DFT results

Si: the Si(001) surface with 2 Ge, 1 Sb and 1 Si added, structure c2051f / PBEsol / energy relative to the starting structure -0.11 eV